Calculated properties

crystal, symmetry, case, method, energy relative to the unstrained cell [meV/atom], "uniaxial stress, positive in tension [GPa]"
Mo₄SSeTe₆, "Pm, no. 6", under uniaxial strain of +1% in the [010] direction, MACE-MPA-0+D3(BJ) (machine-learned potential), 0.650, 0.887